Ge8S3Se3Sn2Te4 (#38) was studied in r²SCAN (remark: doubtful: the gap is so narrow that the bands may be inverted), where its mean electron mass equals 0.19 electron masses. Within HSE03, the (010) surface of GaAl4P2Sb3 (Cm) (6.2 Å film) is found to have an ionization potential of 5.44 eV.